First-principles data

- SnSi7 (space group P21/m), Al substituting for Sn, 25% Al: r2SCAN lattice constant a 6.838 Å, lattice constant b 3.864 Å, lattice constant c 13.15 Å, mean distance from the doped site to its 4 nearest neighbours 2.495 Å, change in volume per atom -1.218 %
- orthorhombic Pb3Sn2S4Se (space group Imm2, No. 44), neutral native Pb interstitial, supercell of 30 atoms: HSE06 largest shift of a host atom 1.630 Å
- tetragonal Pd9GaSn2 (space group I4mm, No. 107), neutral Pd vacancy (site 4 of 6), 24-atom supercell, elemental reference states: N12 (remark: doubtful: it includes the strain energy of another functional's geometry) formation energy 1.34 eV
- cubic K2PdH6 (space group Fm-3m, No. 225): HSE06 lattice constant a 8.193 Å, density 2.303 g/cm³, mean distance to the nearest neighbour 1.913 Å, mean distance from K to its 12 nearest neighbours 2.928 Å